Calculated properties

We ran PBEsol on ZrN(10-10) surface (P6_3/mmc, #194) (film thickness 8.2 Å) and found that its E_vac − EF is 3.42 eV. In the lab, ZrN (Fm-3m) shows a work function of 3.9 eV.

We ran PBEsol on CdAg(11-20) surface (P-6m2, #187) (film thickness 9.0 Å) and found that its E_vac − EF is 4.15 eV.

We ran PBEsol on VTiSi4(010) surface (Amm2, #38) (film thickness 6.9 Å) and found that its E_vac − EF is 4.56 eV.

When Sr2Ge(010) surface (Pnma, #62) (film thickness 7.7 Å) is calculated with revPBE+D3, the E_vac − EF is 1.68 eV.